Cs2Cu2Cd2SeS3 (Cm, no. 8) was studied in r2SCAN+rVV10, where its average electron effective mass equals 0.37 mₑ.